| compound | symmetry | case | method | energy needed to release solid antimony [eV per Sb atom] | weight loss as antimony in the first decomposition step [%] |
|---|---|---|---|---|---|
| half-Heusler ScNiSb | F-43m | species: Sb, start: crystal | PBE | 1.69 | 54.0 |